Simulation summary

aqueous half-reaction [RuO(H2O)5]²⁺ + e⁻ ⇌ [Ru(OH)2(H2O)4]⁺ / ωB97M-V/SMD//B3LYP-D4 with 12 explicit outer waters (remark: the method's mean absolute error on like measurements is 0.19 V) / standard reduction potential vs SHE 1.09 V
filled skutterudite Ru4LaSb12, r2SCAN structure / HSE06 + Boltzmann transport with a constant mean free path (remark: not checked against measurements) / transverse orbital magnetoresistance Δρ/ρ (averaged over three axes, with field times mean free path at 100 T nm) 2.1 % / transverse orbital magnetoresistance Δρ/ρ (averaged over three axes, with field times mean free path at 1000 T nm) 74 % / longitudinal orbital magnetoresistance Δρ/ρ (averaged over three axes, with field times mean free path at 100 T nm) 1.3 % / longitudinal orbital magnetoresistance Δρ/ρ (averaged over three axes, with field times mean free path at 1000 T nm) 29 %
GaN(10-10) with Ga-NH2 and N-H surface groups, one on each top Ga and N atom, reaction N-GaMe2* + NH3 → N-GaMe(NH2)* + CH4 (co-reactant's ligand exchange; following N-H* + GaMe3 → N-GaMe2* + CH4; the grafted Ga is bonded to one N and one NH2 of the surface), 0.99 nm² cell / r2SCAN+rVV10 (remark: not checked against measurements) / adsorption energy before reaction (negative if bound) -0.48 eV / reaction energy (from the separated reactants to the separated products) -0.10 eV / reaction energy (from the separated reactants to the separated products, at the best site found) -0.78 eV / reaction energy (from the separated reactants to the adsorbed products, before desorption) -0.36 eV / desorption energy of the gaseous product 0.25 eV
amorphous SiO2 with 4.1 OH per 100 Å² of surface, reaction [C2H3O2]* + Zr(NMe2)4 → NMe2* + [C2H3O2]Zr(NMe2)3 (Zr(NMe2)4 = tetrakis(dimethylamido)zirconium) at a full inhibitor layer of acetic acid (bound by AcOH + OH* → C2H3O2* + H2O; 3.4 per nm²), 1.45 nm² cell, gas at 10 Pa / transition-state theory on rev-vdW-DF2//r2SCAN+rVV10 (remark: not checked against measurements; from a constrained structure, not a true saddle; one patch of a glass that a learned potential made; the slab has a lower form; with estimated vibrations) / Arrhenius activation energy of the reaction from the adsorbed state (250 °C) 0.37 eV / log10 of the rate constant of the reaction from the adsorbed state in s⁻¹ (250 °C) 9.6 / log10 of the reverse rate constant in s⁻¹ (250 °C) 4.8 / log10 of the reaction probability per collision (250 °C) -5.4
bare α-Al2O3(0001), ordered monolayer of the phosphonic acid C11H23O3P (R-PO(OH)2 → RPO3H* + H*, R = undec-10-enyl, H* on a surface anion), 5.11 molecules per nm², 1 per cell / r2SCAN+rVV10 on rev-vdW-DF2 geometries (remark: this kind of calculation missed its lab check; such changes were mostly too negative; protons moved, so the layer isn't quite the equation's product; includes a rearrangement of the surface) / change in work function on coating (the step in the vacuum level, with no band bending) 0.39 eV
reaction MoH2Cp2* → MoH2(Cp)* + (Cp)* on Mo(110) precovered with 1.7 (Cp) per nm², 1.75 nm² cell / RPBE//rev-vdW-DF2 (remark: the barrier may be far too high, as the path may not begin at the reactant's lowest pose; the clean surface was searched harder than the layer; the clean surface's value is doubtful) / energy of the transition state less that on the clean surface, both relative to the gas 1.66 eV
aqueous equilibrium [Bi(H2O)8]³⁺ ⇌ [Bi(OH)(H2O)5]²⁺ + 2 H2O + H⁺ / DLPNO-CCSD(T)/CBS//B3LYP-D4 plus ωB97M-V/SMD solvation with no outer waters and a literature proton hydration energy (remark: the same calculation in ωB97M-V/SMD missed its lab check; the method's mean absolute error on like measurements is 4.4 log units) / pKa at 25 °C -4.4
hydroxylated tetragonal SrTiO3(001), SrO-ended, with 3.3 OH that bridge two Sr and 3.3 lattice OH per nm², etch step *Sr + *OH + HF(g) → *Sr-F + H2O(g) (HF turning OH into H2O, with its F going to Sr), 1.21 nm² cell / rev-vdW-DF2//r2SCAN+rVV10 (remark: not checked against measurements; the surface is metastable, as it has a lower form) / reaction energy (from the separated reactants to the separated products) -0.09 eV / reaction energy (from the separated reactants to the separated products, at the best site found) -0.75 eV / reaction energy (from the separated reactants to the adsorbed products, before desorption) -1.31 eV
bare Co(0001) slab, HfCl4 adsorbed, 0.84 nm² cell / r2SCAN+rVV10 / shortest distance from the molecule's Hf to the surface's Co 2.31 Å / shortest distance from the molecule's Cl to the surface's Co 2.52 Å / elongation of the molecule's most stretched Hf-Cl bond on adsorption 11 % / net Bader charge of the adsorbed molecule -0.55 e
ionizing collision of an electron with a free TaCl3(NH2) molecule producing TaCl2(NH2) + Cl⁺ + 2e / PBE0-D3(BJ)//ωB97X-D3(BJ) (remark: not checked against measurements; a ground state's spin is unsure) / thermochemical threshold energy at 0 K 17.48 eV
dissociative electron capture by gaseous GeH2(C2H4) to give GeH(C2H4)⁻ and atomic hydrogen / B2GP-PLYP-D3(BJ)//ωB97X-D3(BJ) (remark: not checked against measurements) / thermochemical threshold energy at 0 K 1.32 eV
reduced-density amorphous InGaZnO4 (ρ = 4.75 g cm⁻³), O atom (of a hydroxyl; neighbours In at 2.18 Å (which has 5 O), In at 2.20 Å (6 O); H at 0.970 Å; 0.97 Å from the defect) at interstitial H (charge +1; as a hydroxyl; nearest metals In at 2.6 Å, In at 2.6 Å, Ga at 2.8 Å, Zn at 3.4 Å and In at 3.5 Å) / r2SCAN with a full core hole (remark: such values missed their lab check; a learned potential made the glass) / shift of the onset of the O K-edge absorption (relative to the same atom without the defect) 2.36 eV / shift of the centroid of the O K-edge absorption (relative to the same atom without the defect) 1.36 eV